First-principles data

DFT-r2SCAN predicts that Sn$_2$CuIn in No. 123 has an E$_{form}$ of 0.31 eV atom⁻¹. DFT (LDA) predicts that InGa4P2As3 in R3m (remark: doubtful: it includes the strain energy of another functional's geometry) has an E$_{form}$ of -0.31 eV atom⁻¹.